Computed values

According to DFT-LDA, LiSbS (P2₁/m) has a volume of 22 Å³/atom.